Computed values

compound, symmetry, theory, conduction-band effective mass [m_e]
Sr₂MnTeO₆, I4/m, r2SCAN+U, 0.44
KNiIrCl₆, P312, r2SCAN+U+rVV10, 17.00
BaAgAs, P-6m2, r2SCAN+rVV10, 0.07
LiAcZr₂N₄, Cmcm, r2SCAN meta-GGA, 0.38
RbFeHfS3, P-1, r2SCAN meta-GGA, 1.50
Ca₃In₂P₄, C2/c, r2SCAN meta-GGA, 0.85
Gd₂USe₅, Pnma, r2SCAN meta-GGA, 2.50
KTlZnCl₄, P2₁/m, r2SCAN+rVV10, 0.78
KCrUO₆, P2₁/c, r2SCAN+U, 40.00
Rb₃Tl₃CaBr₈, R-3m, r2SCAN+rVV10, 0.61
scandium vanadate, P2₁/c, r2SCAN meta-GGA, 1.30
FrNa₂Cu₃P₂, R-3m, r2SCAN meta-GGA, 0.22
C₁₆H₁₆O₅, P2₁, r2SCAN+rVV10, 13.00
K2GeSeS2, P-1, r2SCAN+rVV10, 1.50
normal spinel Mg2SnO4, Fd-3m, r2SCAN meta-GGA, 0.32
Na3YNp2S6, C2/m, r2SCAN meta-GGA, 0.42
SnH₃SBr₃, Pmc2₁, r2SCAN+rVV10, 0.21
C₁₄H₁₀O₄, P2/c, r2SCAN+rVV10, 1.40
InAlP2, I-42d, r2SCAN meta-GGA, 0.37
Ba2PtF6, Cmce, r2SCAN meta-GGA, 16.00
Li₂CeNpS₄, P2/m, r2SCAN meta-GGA, 0.75
K₃NdHo₂S₆, C2/m, r2SCAN+rVV10, 0.56
HoAlF₆, Fm-3m, r2SCAN meta-GGA, 0.62
CaAg2InCl8, P2/m, r2SCAN+rVV10, 5.70
Cs₃SmSb₂O₆, P-3m1, r2SCAN meta-GGA, 1.60
Cs3Sr2SnBr9, P-3m1, r2SCAN+rVV10, 0.69
K₂AgLaBr₆, P2₁/c, r2SCAN+rVV10, 34.00
NaLa2WO6, P21/c, r2SCAN+U, 6.80
CsAgLaBr₅, C2/c, r2SCAN+rVV10, 19.00
C₈H₁₅ClFNO₄, P-1, r2SCAN+rVV10, 16.00
Li5PuO6, C2/m, r2SCAN meta-GGA, 5.00
CsICl₃, I4/mmm, r2SCAN+rVV10, 0.53